Simulation summary

We ran LAK ΔSCF on r2SCAN geometries on a Pt atom (bonded to 1 H at 1.58 Å and 9 Pt at 2.68 to 3.08 Å; bonded to the added H; in the electrode's outer plane) at H on O's site (1.7 Å into the monoclinic HfO2(010) from the electrode's outer plane) in a stack of m-HfO2(010) between Pt(111) electrodes (remark: atoms' shifts narrowly missed their lab check; one small model of the interface) and found that its EB(Pt 4f) − mean EB(Pt 4f, defect-free electrode interior) is 0.80 eV.